According to r2SCAN meta-GGA, ordered Cs₀.₅Rb₀.₅Br [P4/mmm] has an enthalpy of formation of -2.09 eV atom⁻¹.
According to DFT (PBEsol), TiZrHfSe₆ [P3m1] (remark: doubtful: it includes the strain energy of another functional's geometry) has an enthalpy of formation of -1.22 eV atom⁻¹.